First-principles data

formula & space group & case & method & formation energy [eV/atom] & experiment \\
\hline
tetragonal ScFeC$_{2}$ & P4/nmm, No. 129 & - & r2SCAN & -0.29 & - \\
HfMoC2 & P4/mmm & - & r2SCAN & -0.44 & - \\
hexagonal Cs$_{8}$AuTl$_{6}$In$_{5}$ & P6$_{3}$/m, No. 176 & - & r2SCAN+rVV10 & -0.28 & - \\
rhombohedral ZnSc$_{8}$Ti$_{9}$N$_{18}$ & R3m, No. 160 & - & r2SCAN & -1.95 & - \\
rhombohedral CuVO$_{3}$ & R3c, No. 161 & - & r2SCAN+U & -1.74 & - \\
trigonal Mg$_{2}$ReNi$_{6}$H$_{9}$ & P$\bar{3}$1m, No. 162 & - & r2SCAN & 0.02 & - \\
orthorhombic In$_{4}$Ge$_{4}$O$_{13}$F & Imm2, No. 44 & spin polarisation off & r2SCAN & -1.81 & - \\
tetragonal Sr$_{4}$Al$_{2}$Ir$_{2}$SbAsO$_{6}$ & P4mm, No. 99 & - & PBEsol & -2.21 & - \\
LaAg8In3 & I41/amd & - & r2SCAN & -0.14 & - \\
rhombohedral In$_{7}$HfO$_{12}$ & R$\bar{3}$, No. 148 & - & r2SCAN & -2.02 & - \\
RbTaVO5F & Cc & - & r2SCAN & -2.78 & - \\
monoclinic WMoGe$_{2}$As$_{2}$ & Cm, No. 8 & - & HSE06 & -0.15 & - \\
tetragonal Au$_{2}$Sn$_{2}$Si$_{3}$P$_{6}$ & I$\bar{4}$2m, No. 121 & - & r2SCAN+rVV10 & -0.16 & - \\
orthorhombic Sr$_{3}$Ta$_{2}$Si$_{2}$N$_{8}$ & Pca2$_{1}$, No. 29 & - & r2SCAN & -1.35 & - \\
CdSc2O4 & Pnma & - & HSEsol & -2.99 & - \\
rhombohedral NaBaTiTaO$_{6}$ & R3m, No. 160 & - & r2SCAN+rVV10 & -3.18 & - \\
Ca2CrRe2O12 & P21 & - & r2SCAN & -2.26 & - \\
tetragonal Be$_{2}$PtS$_{3}$ & P$\bar{4}$m2, No. 115 & - & HSE06 & -1.00 & - \\
Li2ScMgSnSb & P3m1 & - & HSE06 & -0.61 & - \\
monoclinic LiIn$_{3}$GaP$_{3}$TeS & P2, No. 3 & - & r2SCAN+rVV10 & -0.58 & - \\
monoclinic SrTeO$_{3}$ (strontium tellurite) & P2$_{1}$/c, No. 14 & - & HSE06 & -1.92 & - \\
(PH4)Cl·3HF & R3 & - & r2SCAN+rVV10 & -0.95 & - \\
cubic Si$_{7}$C$_{8}$P & F$\bar{4}$3m, No. 216 & - & r2SCAN & -0.18 & - \\
CaCO3 & C2 & - & r2SCAN & -2.43 & CaCO3 (R-3c): formation enthalpy = -1207.6 kJ/mol (298 K) \\